When gaseous [LiI]2 is calculated with PBE0-D3(BJ), the Li-I internuclear separation (center-ligand) is 2.573 angstrom, the intrinsic atomic orbital charge on the central Li is 0.75 e, the atoms-in-molecules (AIM) charge of the central Li atom is 0.90 e and the internuclear distance between the central atoms is 2.799 angstrom.